Calculated properties

We ran BLYP on In2TaTi (space group P4/mmm, tetragonal) and found that its density of states within about 0.2 eV of the Fermi energy is 0.614 states/eV per atom.

When NbSb4 (space group C2/c, monoclinic) is calculated with PET-OMat-S (machine-learned potential), the frequency of the lowest Γ-point optical mode (negative values denote imaginary frequencies) is 49.61 cm^-1.

We ran r2SCAN+rVV10 on MgLaNO (space group P4/mmm) and found that its V/N is 15.2 Å3/atom.

When Al2Pt3Ca (space group P6/mmm, hexagonal) is calculated with DFT (PBEsol), the ρ0λ within the basal plane is 36.63 10⁻¹⁶ Ω m², the ρ0 × λ (∥ c) is 7.215 10⁻¹⁶ Ω m², the Poisson's ratio (Voigt–Reuss–Hill average) is 0.270, the longitudinal sound velocity vl (polycrystalline) is 4.872 km/s, the shear sound speed (polycrystalline) is 2.737 km/s and the elastic-constant Debye temperature TD is 349.8 K.

We ran r2SCAN+rVV10 on NiTiZr2 (space group P4/mmm, tetragonal) and found that its density of states within about 0.2 eV of the Fermi energy is 0.995 states/eV per atom and its average Fermi velocity is 2.858 10⁵ m/s.

We ran r2SCAN+D3(BJ)-ATM on wurtzite gallium phosphide (space group P6_3mc, hexagonal) ((11-20) in-plane biaxial strain of +1.5%) and found that its ε∞ (isotropic average) is 9.328 and its isotropically averaged refractive index n(λ → ∞) is 3.054. In the lab, unstrained GaP (F-43m) shows a refractive index of 3.31 (typical value). In the lab, unstrained GaP (cubic, F-43m) shows an electronic permittivity of 9.1.

When CuPb2S3 (space group Immm, orthorhombic) is calculated with HSE12, the V/N is 23.0 Å3/atom.

When Al3Ag2LiO6 (space group C2/m, monoclinic) is calculated with mTASK, the calculated smallest direct gap is 3.152 eV.

We ran r2SCAN meta-GGA on Mn4TiZr (space group F-43m, cubic) (remark: doubtful) and found that its ΔEf is -0.04 eV atom⁻¹.

When BeAg2GeS4 (space group I-42m) is calculated with DFT (PBEsol), the calculated bandgap is 0.63 eV.

When Sn3S2Se4 (space group P-3m1) (+4.5% biaxial strain in the (0001) plane, other dimensions held) is calculated with HSE12s, the calculated smallest direct gap is 1.509 eV.

We ran PBEsol+U on MgCdO2 (space group P6_3/mmc, hexagonal) and found that its V/N is 15.6 Å3/atom.

We ran HSE12 on PdV (space group Pmma, orthorhombic) (+1.5% [100] uniaxial strain) and found that its frequency of the lowest Γ-point optical mode (negative values denote imaginary frequencies) is -348.6 cm^-1.

We ran PBEsol+D3(BJ) on Al2Zn2MgCa (space group P-3m1, trigonal) and found that its density of states within about 0.2 eV of the Fermi energy is 0.376 states/eV per atom.

We ran HSE06 hybrid DFT on Ca2SSe (space group R-3m, rhombohedral) and found that its calculated bandgap is 3.12 eV.

When Mg3Cd2STe4 (space group R3m, rhombohedral) is calculated with PET-MAD-S 1.6+D3(BJ) (machine-learned potential), the elastic modulus C44 is 11.12 GPa, the Poisson's ratio (Voigt–Reuss–Hill average) is 0.351, the longitudinal sound velocity vl (polycrystalline) is 3.619 km/s, the shear sound speed (polycrystalline) is 1.732 km/s and the elastic-constant Debye temperature TD is 183.5 K.